When MgCuP (space group P4/nmm) is calculated with PBEsol, the VRH shear modulus G is 49.14 GPa, the E_Hill is 126.9 GPa, the ΔE (vs. F-43m phase) is -75.91 meV atom⁻¹, the polycrystalline Poisson's ratio ν (Hill average) is 0.291, the v_L (polycrystal) is 6.127 km s⁻¹ and the transverse elastic wave velocity in the polycrystal is 3.324 km s⁻¹.
We ran rVV10 on HfZrSnTe6 (space group P312, trigonal) and found that its average volume per atom is 32.6 Å^3/atom.
When ZrNbRu2 (space group Fm-3m, cubic) is calculated with PBEsol (remark: doubtful: two programs disagree under PBEsol), the e-ph coupling constant is 0.787.
We ran r2SCAN on Ag2In2Se3S (space group Pm, monoclinic) (ε_[010] = +1%, uniaxial) (remark: without LO-TO splitting) and found that its ω_max(Γ) is 341 cm-1.
When titanium ditelluride (space group Fd-3m, cubic) is calculated with r2SCAN (remark: without LO-TO splitting), the ω_max(Γ) is 253 cm-1.
We ran PBEsol on HfRhPtAu (space group Pmmm, orthorhombic) and found that its Debye temperature from elastic constants is 329.8 K.
We ran HSE06 on Cu2SO (space group Fmmm, orthorhombic) (remark: doubtful: it relaxed to a cell whose proportions differ from the given one's by over 8%) and found that its calculated E_gap is 0.00 eV.
When Pb6HgTe7 (space group I4/mmm, tetragonal) is calculated with LDA (remark: doubtful: it includes the strain energy of another functional's geometry), the E_f is -0.29 eV per atom.